With r²SCAN (on a learned potential's structures, which DFT didn't relax again where its forces were small, with any size correction from that potential's own relaxations), we obtain for sodium metaantimonate (NaSbO3) [Fddd] (ion: Na, by: vacancy, directions: 3) a sodium vacancy migration energy for three-dimensional diffusion of 0.92 eV.